Calculated properties

crystal  symmetry  system  functional  remark  result
Sc5In3N8  P4mm  S substituting for N (site 8 of 8), 3.12% S  HSE06 hybrid DFT  doubtful  net μ_spin per cell 0.000 μ_B; highest spin magnetic moment among all atomic sites 0.000 μ_B
ZrV6Sn4  C2/m  neutral V-on-Sn antisite (10-fold site), 33-atom cell, from the pure elements  SCAN+rVV10  doubtful: it includes the strain energy of another functional's geometry  defect formation energy 1.87 eV